Calculated properties

- hexagonal cadmium sulfide, point defect Al_i: DFT-HSE06 (remark: the guest may have taken a host atom's site) Al–S nearest-neighbour bond length for charge +3 2.24 angstrom, Al–S nearest-neighbour bond length for charge +2 2.27 angstrom, Al–S nearest-neighbour bond length for charge +1 2.32 angstrom